First-principles data

| formula | method | remark | result |
|---|---|---|---|
| Sb0.49Te0.29Se0.22 glass | r²SCAN+rVV10 | a learned potential made the glass; this method failed its lab check; its conductivities tend to be low | Allen–Feldman κ at 600 K 0.171 W/(m·K) |
| Hf0.89Si0.06Ta0.05O2.02 glass | r²SCAN+rVV10 | a learned potential made the glass; this method failed its lab check; its conductivities tend to be low | Allen–Feldman (AF) thermal conductivity at T = 300 K 0.808 W/(m·K); thermal diffusivity α at 300 K 0.322 mm²/s |